At the r2SCAN level, an In atom (bonded to 5 O; 3.27 Å from the defect) at interstitial H (charge -1; as H on metal; nearest metals Zn at 1.8 Å, In at 2.0 Å, In at 2.4 Å, Ga at 2.7 Å and Ga at 2.7 Å) in amorphous phase of InGaZnO4 (3 K/ps quench) (remark: such values missed their lab check, which had only other elements; a learned potential made the glass; usually not the lowest form at this charge) shows a quadrupole coupling C_Q of ¹¹⁵In of -212 MHz and a field-gradient asymmetry η of 0.33.